Task: estimate the PET-OMat-S (machine-learned potential) result for rhombohedral ordered HgSe0.8Te0.2 (R3m).
Answer: volume 32.0 Å³/atom